DFT results

crystal  case  theory  remark  quadrupole coupling C_Q of ⁶⁷Zn [MHz]
low-density amorphous InGaZnO<sub>4</sub> (5.53 g/cm³)  Zn atom (bonded to 3 O at 1.85 to 1.95 Å), defect-free quenched configuration #2  HSE06 on r2SCAN geometries  such values missed their lab check; a learned potential made the glass  47.1